DFT results

compound & space group & case & observed & functional & remark & result \\
\hline
Ti2PtPdSi4 & Pm & +2% uniaxial strain along [010] & - & rev-vdW-DF2 & - & mean density of states in a window of roughly ±0.2 eV centred on EF 0.421 states/eV per atom \\
rock salt TaC & - & - & a = 4.456 Å, density = 14.33 g/cm³ & DFT (PBE) & - & lattice parameter a 4.478 Å; mass density 14.27 g/cm3; mean distance to the closest neighbouring atom 2.239 Å \\
Al₂RhNi & P4/mmm & - & - & DFT (LDA) & - & volume 12 Å^3/atom \\
ZnCuMn₂ & P4/mmm & - & - & revTPSS & not the ground state & mean density of states in a window of roughly ±0.2 eV centred on EF 0.798 states/eV per atom; mean magnitude of the group velocity on the Fermi surface 3.491 10⁵ m/s; near-EF spin polarization -50.55 %; largest single-site spin moment (m_max) 3.510 Bohr magnetons \\
1T-HfSe₂ & - & -1.5% (0001) biaxial strain & - & DFT (LDA) & - & volume 23 Å^3/atom \\
In2ClI & Amm2 & - & - & r2SCAN+rVV10 & - & volume 33 Å^3/atom \\
NbVW2 & P2/m & +2.4% uniaxial strain along [010], other dimensions held & - & SevenNet-l3i5 (machine-learned potential) & - & strain energy per atom 8.261 meV/atom; uniaxial stress σ (positive in tension) 6.782 GPa \\
ordered MgSn₀.₅Ge₀.₅O₃ & R3 & - & - & DFT (PBE) & - & volume 11 Å^3/atom \\
MoTaC₂ & R3̄m & +2.4% (101̄0) biaxial strain & - & DFT (r2SCAN) & - & electronic density of states at the Fermi level N(EF) 0.431 states/eV per atom; mean magnitude of the group velocity on the Fermi surface 6.274 10⁵ m/s \\
ReMoS₂Se₂ & - & 2D sheet, biaxial in-plane strain ε = +0.75% & - & PBE+SOC & - & mean density of states in a window of roughly ±0.2 eV centred on EF 0.495 states/eV per atom \\
ordered PbSnS₁.₅Se₀.₅ & Cm & - & - & SevenNet-l3i5 (machine-learned potential) & - & shear modulus (VRH average) 10.53 GPa; Hill-averaged Young's modulus 28.80 GPa; ν_VRH 0.367; longitudinal sound speed in the polycrystalline material 2.801 km/s; polycrystalline shear wave velocity 1.284 km/s; θD from elastic constants 143.8 K \\
Pb2F2ClBr & P4mm & -3% uniaxial strain along [100] & - & PET-MAD-S 1.6 (machine-learned potential) & - & strain energy per atom 3.030 meV/atom; uniaxial stress σ (positive in tension) -1.515 GPa \\
Li2PbTeO6 & R3 & - & - & SevenNet-l3i5 (machine-learned potential) & - & C44 64.89 GPa; ν_VRH 0.244; longitudinal sound speed in the polycrystalline material 5.263 km/s; polycrystalline shear wave velocity 3.061 km/s; θD from elastic constants 448.8 K \\
VTaN₂ & P6̄ & - & - & r2SCAN+rVV10 & - & theoretical Eg 0.0 eV \\
BaGe2O5 & P-1 & - & - & DFT (LDA) & - & electron effective mass m* 0.31 m₀ \\
In₂B₃N₃Sb₂ & Cm & at p = 5 GPa & - & DFT (PBEsol) & - & theoretical Eg 0.0 eV \\
ordered Sn₀.₇₅Ge₀.₂₅O₂ & C2/m & uniaxial strain ε = -1.6% along [010] & - & rigid-ion Morse (force field) & - & strain energy per atom 3.492 meV/atom; uniaxial stress σ (positive in tension) -6.249 GPa \\
Sr2VTaO6 & P4/mmm & - & - & LAK & - & magnetization M 0.2 μB per atom \\
GaLiI₄ & - & 2D sheet & - & MS2 & - & electron affinity χ 5.1 eV \\
Cu₇MgO₈ & Pm & - & - & MACE-MPA-0 (machine-learned potential) & - & softest optical mode frequency at q = 0 (negative if unstable) 41.05 1/cm \\
Hf2Ti3N5 & R-3m & -1% biaxial strain in the (0001) plane & - & CHGNet 0.3.0 (machine-learned potential) & - & strain energy per atom 1.567 meV/atom; ⟨σ∥⟩ (tension positive) -2.426 GPa \\
VTiO₄ & P2₁/c & -1.5% (001) biaxial strain & - & DFT (r2SCAN) & - & longest O bond length in the first coordination shell 1.974 Å; lattice strain perpendicular to the (001) planes 1.254 % \\
Al₂In₂Ba & Imm2 & biaxially strained by +3.6% in the (001) plane, cell otherwise fixed & - & DFT (PBEsol) & - & mean distance to the closest neighbouring atom 2.974 Å; minimum first-shell distance around Al 2.760 Å; longest Al bond length in the first coordination shell 2.932 Å \\
delta-PbCsI₃ & - & under +2.4% shear between [001] and [010] & - & DFT (PBEsol) & - & theoretical minimum vertical band gap 2.428 eV \\
Zr₃CN₂ & C2/m & - & - & PET-OMat-S (machine-learned potential) & without LO-TO splitting & maximum zone-center phonon frequency (no LO-TO splitting) 574 1/cm \\
TiSi & Cmmm & -1.2% (100) biaxial strain & - & DFT (PBE) & - & softest optical mode frequency at q = 0 (negative if unstable) 135.9 1/cm \\
ordered GaAs₀.₂Sb₀.₈ & Imm2 & - & - & PBEsol+D3 & - & volume 27 Å^3/atom \\
GeSiC & Imm2 & +1% (001) biaxial strain & - & PET-OMat-S (machine-learned potential) & - & strain energy per atom 1.630 meV/atom; ⟨σ∥⟩ (tension positive) 1.846 GPa \\
In2SbAs & P-4m2 & - & - & DFT (PBEsol) & - & volume 31 Å^3/atom \\
ordered SrHf₀.₅Ti₀.₅O₃ & Amm2 & +1.5% (001) biaxial strain & - & DFT (PBE) & - & electron effective mass m* 2.09 m₀ \\
MoCrPb₂O₈ & I4̄m2 & - & - & DFT (r2SCAN) & doubtful & enthalpy of formation -1.8 eV atom⁻¹ \\
rock salt BiY & - & - & a = 6.256 Å (NaCl type) & DFT (r2SCAN) & - & lattice parameter a 6.322 Å; mass density 7.830 g/cm3; mean distance to the closest neighbouring atom 3.161 Å \\